Computed values

## hydroxylated monoclinic HfO2(-111), with 2.3 terminal OH and 2.3 bridging OH per nm², reaction BuSH → SBu* + H* (by S-H scission; BuSH = butanethiol), 1.31 nm² cell
r2SCAN+rVV10 results
H-O distance at the transition state (a bond that the reaction forms): 1.28 Å
S-Hf distance at the transition state (a bond that the reaction forms): 2.75 Å
S-H distance at the transition state (a bond that the reaction breaks): 1.58 Å
lower bound on the transition state's imaginary frequency: 470 cm-1

## clean (0001) facet of Ru, reaction [C8H17S]* + HfCp(NMe2)3 → NMe2* + [C8H17S]Hf(C5H5)(NMe2)2 (HfCp(NMe2)3 = (cyclopentadienyl)tris(dimethylamido)hafnium) at a full inhibitor layer of 1-octanethiol (bound by OctSH → C8H17S* + ½ H2; 5.7 per nm²), less one molecule per cell,, 10 Pa gas pressure, 1.57 nm² cell
transition-state theory on optB88-vdW//r2SCAN+rVV10 results
remark: not checked against measurements; from a constrained structure, not a true saddle; the final products' energy is unknown; the reference layer relaxed to a lower form; with estimated vibrations
log10 of the net rate per site in s⁻¹, ignoring competing reactions (150 °C): -67.7
log10 of the net rate per site in s⁻¹, ignoring competing reactions (250 °C): -56.1
log10 of the net rate per site in s⁻¹, ignoring competing reactions (350 °C): -48.2

## TiN(111), with a full layer of O in the places of the next N, and H on one O in three, carrying the product of O-H* + CoCp2 → O-Co(C5H5)* + CpH, reaction Co(C5H5)* + H2 → CoH* + CpH, 10 Pa gas pressure, 0.93 nm² cell
transition-state theory on optB88-vdW//r2SCAN+rVV10 results
remark: not checked against measurements; the precursor's own reaction is doubtful; the reference surface isn't in its lowest form
log10 of the net rate per site in s⁻¹, ignoring competing reactions (150 °C): -14.5
log10 of the net rate per site in s⁻¹, ignoring competing reactions (250 °C): -12.4
log10 of the net rate per site in s⁻¹, ignoring competing reactions (350 °C): -9.3
log10 of the net rate per site in s⁻¹, ignoring competing reactions (450 °C): -7.1

## bare W(110), reaction Hf(NO3)4 → HfN4O12* (with its ring open) at a full inhibitor layer of butanethiol (bound by BuSH → C4H9S* + ½ H2; 6.1 per nm²), 1.48 nm² cell
r2SCAN+rVV10 results
remark: not checked against measurements; other bonds change too; the inhibitors move aside, over an unknown barrier
reaction energy (from the separated reactants to the adsorbed products): -6.29 eV

## amorphous SiO₂ surface with an OH density of 4.1 nm⁻², (1-ethyl-1,4-cyclohexadiene)(ethylbenzene)ruthenium adsorbed on a full inhibitor layer of trimethoxy(propyl)silane (bound by Si(nPr)(OMe)3 + H* → SiC5H13O2* + CH4O; 2.8 per nm²), supercell area of 1.45 nm²
transition-state theory on rev-vdW-DF2//r2SCAN+rVV10 results
remark: not checked against measurements; one patch of a glass that a learned potential made; the slab has a lower form; with estimated vibrations
log10 of the rate constant of molecular desorption in s⁻¹ (150 °C): 12.8